{"formula": "CdTe (F-43m) with Cl on 3.12% of the Te sites (4.5×10²⁰ cm⁻³)", "case": "periodic array of neutral dopants, at the undoped r2SCAN+rVV10 lattice, no spin-orbit coupling", "xc": "LAK on r2SCAN geometries", "remark": "not checked against measurements", "band velocity relative to the undoped band's (corrected for the array's band folding, at the Fermi surface)": 0.91, "spectral weight kept by the unfolded band (at the Fermi surface) [%]": 71, "share of the band on Cl (at the Fermi surface) [%]": 3.6, "share of the band on the replaced atom before doping (at the Fermi surface) [%]": 1.7}
{"formula": "GaAs (F-43m) at a substitutional Y doping level of 3.4×10²⁰ cm⁻³ (Ga-site dopant fraction x = 1.56%)", "case": "without spin-orbit coupling, periodic arrangement of neutral dopant atoms, undoped bulk r2SCAN cell dimensions", "xc": "DFT-r2SCAN", "remark": "not checked against measurements", "band velocity relative to the undoped band's (corrected for the array's band folding, conduction band, at the level that one electron per dopant would reach)": 0.99, "spectral weight kept by the unfolded band (conduction band, at the level that one electron per dopant would reach) [%]": 95, "share of the band on Y (conduction band, at the level that one electron per dopant would reach) [%]": 0.8, "share of the band on the replaced atom before doping (conduction band, at the level that one electron per dopant would reach) [%]": 0.9}
{"formula": "anatase TiO2 (I41/amd) with Zr on 3.12% of the Ti sites (9.1×10²⁰ cm⁻³)", "case": "periodic array of neutral dopants, at the undoped r2SCAN lattice, no spin-orbit coupling", "xc": "TASK on r2SCAN geometries", "remark": "not checked against measurements", "band velocity relative to the undoped band's (corrected for the array's band folding, conduction band, at the level that one electron per dopant would reach)": 1, "spectral weight kept by the unfolded band (conduction band, at the level that one electron per dopant would reach) [%]": 96, "share of the band on Zr (conduction band, at the level that one electron per dopant would reach) [%]": 0.4, "share of the band on the replaced atom before doping (conduction band, at the level that one electron per dopant would reach) [%]": 3.0}
{"formula": "Cl-doped In2O3 (Ia-3, 4.8×10²⁰ cm⁻³, 1.04% of O sites substituted)", "case": "without spin-orbit coupling, periodic arrangement of neutral dopant atoms, undoped bulk r2SCAN cell dimensions", "xc": "TASK on r2SCAN geometries", "remark": "not checked against measurements", "band velocity relative to the undoped band's (corrected for the array's band folding, at the Fermi surface)": 1, "spectral weight kept by the unfolded band (at the Fermi surface) [%]": 99, "share of the band on Cl (at the Fermi surface) [%]": 0.5, "share of the band on the replaced atom before doping (at the Fermi surface) [%]": 0.4}
{"formula": "2H-stacked WSe2 (P63/mmc) in which sulfur substitutes for 2.08% of the selenium atoms (impurity density 6.7×10²⁰ cm⁻³)", "case": "non-SOC calculation, bulk layered phase, ordered array of charge-neutral dopants, undoped lattice constants from r2SCAN+rVV10", "xc": "HSE06 on r2SCAN+rVV10 geometries", "remark": "not checked against measurements", "band velocity relative to the undoped band's (corrected for the array's band folding, conduction band, at the level that one electron per dopant would reach)": 0.99, "spectral weight kept by the unfolded band (conduction band, at the level that one electron per dopant would reach) [%]": 100, "share of the band on S (conduction band, at the level that one electron per dopant would reach) [%]": 0.4, "share of the band on the replaced atom before doping (conduction band, at the level that one electron per dopant would reach) [%]": 0.5}
{"formula": "wurtzite CdS (P6₃mc) in which 1.39% of the S sites hold Br, a dopant density of 2.8×10²⁰ cm⁻³", "case": "periodic doping, neutral charge state, lattice vectors held at pristine r2SCAN+rVV10 values, SOC off", "xc": "LAK on r2SCAN geometries", "remark": "not checked against measurements", "band velocity relative to the undoped band's (corrected for the array's band folding, at the Fermi surface)": 0.99, "spectral weight kept by the unfolded band (at the Fermi surface) [%]": 99, "share of the band on Br (at the Fermi surface) [%]": 0.7, "share of the band on the replaced atom before doping (at the Fermi surface) [%]": 0.7}
{"formula": "CdTe (F-43m) with Cl on 6.25% of the Te sites (9.0×10²⁰ cm⁻³)", "case": "periodic array of neutral dopants, at the undoped r2SCAN+rVV10 lattice, no spin-orbit coupling", "xc": "DFT-r2SCAN", "remark": "not checked against measurements; the mass is rough, as the band is strongly mixed", "band velocity relative to the undoped band's (corrected for the array's band folding, at the Fermi surface)": 0.96}
{"formula": "GaP:Mg (F-43m, [Mg] = 1.5×10²¹ cm⁻³, 6.25% of the Ga sublattice)", "case": "without spin-orbit coupling, periodic arrangement of neutral dopant atoms, undoped bulk r2SCAN cell dimensions", "xc": "DFT-r2SCAN", "remark": "not checked against measurements", "band velocity relative to the undoped band's (corrected for the array's band folding, at the Fermi surface)": 0.91, "spectral weight kept by the unfolded band (at the Fermi surface) [%]": 84, "share of the band on Mg (at the Fermi surface) [%]": 1.2, "share of the band on the replaced atom before doping (at the Fermi surface) [%]": 1.8}
{"formula": "ZnTe (F-43m) at a substitutional N doping level of 5.6×10²⁰ cm⁻³ (Te-site dopant fraction x = 3.12%)", "case": "periodic doping, neutral charge state, lattice vectors held at pristine r2SCAN+rVV10 values, SOC off", "xc": "TASK on r2SCAN geometries", "remark": "not checked against measurements", "band velocity relative to the undoped band's (corrected for the array's band folding, at the Fermi surface)": 0.95, "spectral weight kept by the unfolded band (at the Fermi surface) [%]": 90, "share of the band on N (at the Fermi surface) [%]": 1.0, "share of the band on the replaced atom before doping (at the Fermi surface) [%]": 2.6}
{"formula": "2H-MoSe2 (P63/mmc) with Te on 2.08% of the Se sites (6.7×10²⁰ cm⁻³)", "case": "bulk layered crystal, periodic array of neutral dopants, at the undoped r2SCAN+rVV10 lattice, no spin-orbit coupling", "xc": "HSE06 on r2SCAN+rVV10 geometries", "remark": "not checked against measurements", "band velocity relative to the undoped band's (corrected for the array's band folding, conduction band, at the level that one electron per dopant would reach)": 1.02, "spectral weight kept by the unfolded band (conduction band, at the level that one electron per dopant would reach) [%]": 99, "share of the band on Te (conduction band, at the level that one electron per dopant would reach) [%]": 1.1, "share of the band on the replaced atom before doping (conduction band, at the level that one electron per dopant would reach) [%]": 0.5}
{"formula": "InGaZnO4 in the R3m structure with 11.1% As occupancy of the Ga positions (dopant density 1.4×10²¹ cm⁻³)", "case": "crystal with separate Ga and Zn layers, neutral dopants in a periodic supercell, undoped r2SCAN lattice parameters, C_s site symmetry, without SOC", "xc": "LAK on r2SCAN geometries", "remark": "not checked against measurements; another form is close in energy, and other methods may prefer it", "band velocity relative to the undoped band's (corrected for the array's band folding, conduction band, at the level that one electron per dopant would reach)": 0.91, "spectral weight kept by the unfolded band (conduction band, at the level that one electron per dopant would reach) [%]": 81, "share of the band on As (conduction band, at the level that one electron per dopant would reach) [%]": 3.1, "share of the band on the replaced atom before doping (conduction band, at the level that one electron per dopant would reach) [%]": 1.9}
{"formula": "BN in the cubic F-43m structure with 3.12% of the N atoms replaced by C (2.7×10²¹ cm⁻³)", "case": "neutral impurities periodically arranged on sites of -43m symmetry, undoped crystal's r2SCAN cell dimensions, no spin-orbit interaction", "xc": "TASK on r2SCAN geometries", "remark": "not checked against measurements; another form is close in energy, and other methods may prefer it", "band velocity relative to the undoped band's (corrected for the array's band folding, at the Fermi surface)": 0.93, "spectral weight kept by the unfolded band (at the Fermi surface) [%]": 71, "share of the band on C (at the Fermi surface) [%]": 14, "share of the band on the replaced atom before doping (at the Fermi surface) [%]": 2.7}